Simulation summary

Task: estimate the PW6B95-D3(BJ)//ωB97X-D3(BJ) result for the reactant complex of the gas-phase oxidative addition Ir(hfac)(CO) + H2O → IrH(hfac)(OH)(CO) (singlet; hfac: hexafluoroacetylacetonate) (remark: not checked against measurements).
Answer: H_rel (298 K, separated reactants as zero) -135.2 kJ mol⁻¹

Task: estimate the binary-encounter-Bethe (BEB) theory on G0W0 levels//ωB97X-D3(BJ) result for gaseous Y(SH)3 (name: tris(sulfanyl)yttrium) (remark: not checked against measurements).
Answer: total electron-impact ionization cross section at 10 eV 0.0243 Å², total electron-impact ionization cross section at 12 eV 1.80 Å², total electron-impact ionization cross section at 15 eV 4.88 Å², total electron-impact ionization cross section at 20 eV 9.31 Å², total electron-impact ionization cross section at 30 eV 14.5 Å² and total electron-impact ionization cross section at 50 eV 17.7 Å²

Task: estimate the DFT (r2SCAN) result for an iron dopant on a titanium site in anatase titanium(IV) oxide (μ_tot(q = 0) = 4 μB, μ_tot(q = -1) = 5 μB) (remark: this method missed its lab check).
Answer: trap level E_t − E_v (0/−) 1.02 eV and trap depth E_c − E_t (0/−) 1.50 eV

Task: estimate the transition-state theory on r2SCAN+rVV10 result for an individual Zn adatom on the (2×1) reconstruction of Ge(100) with all dimer atoms singly H-terminated (remark: this method missed its lab check on barriers).
Answer: hopping rate per path in the easiest direction at 25 °C 1.4e+09 s⁻¹, hopping rate per path in the easiest direction at 100 °C 6.5e+09 s⁻¹, hopping rate per path in the easiest direction at 250 °C 3.6e+10 s⁻¹ and hopping rate per path in the easiest direction at 400 °C 9.2e+10 s⁻¹